Calculated properties

KCuFe2Se4·H2O (P4_1) by HSE -> theoretical least direct gap 1.87 eV
Sb2TeSe2 (R3m) by HSE -> theoretical least direct gap 0.64 eV
In2MnTe3Se (Pmm2) by HSE -> theoretical least direct gap 1.62 eV
MgAlPO4F2 (Pna2_1) by HSE -> theoretical least direct gap 8.09 eV
Ni2Ga2O5 (C2/m) by r2SCAN+U -> theoretical least direct gap 2.26 eV
YCu3O6 (C2/m) by HSE -> theoretical least direct gap 2.66 eV
Ba2AsI (R-3m) by HSE -> theoretical least direct gap 1.88 eV
Zn2OSe (Pna21) by r2SCAN+rVV10 -> theoretical least direct gap 1.62 eV